Simulation summary

Calculations on PtHf6Mo11O48 (space group Cm) with r2SCAN+rVV10 yield a density of 5.21 g/cm³, an energy above competing phases of 71 meV/atom and a cohesive energy of 6.19 eV/atom.
With r2SCAN, we obtain for a dilute Mg solute in Nb3C (space group Pmmn) a heat of solution of Mg of 1.50 eV, a heat of solution of Mg at saturation of 1.50 eV and a change of volume by one atom of Mg of 2.3 Å³.
With r2SCAN, we obtain for tetragonal Hf2 In1 Nb1 (space group P4/mmm) an energy of formation of -0.18 eV/atom.
Calculations on MgFeCrO4 (space group Imma) with r2SCAN+U yield a gain of a non-collinear order over the lowest collinear one of 0.0 meV per magnetic atom, a gain of a non-collinear order with the crystal held of 0.0 meV per magnetic atom, a gain of a non-coplanar order over the lowest flat or collinear one of 0.0 meV per magnetic atom, a gain of the lowest order found, collinear or not, over the try's own of 0.0 meV per magnetic atom, a net moment per magnetic atom with spins free to turn of 1.00 μB and a magnetisation with spins free to turn of 0.31 T.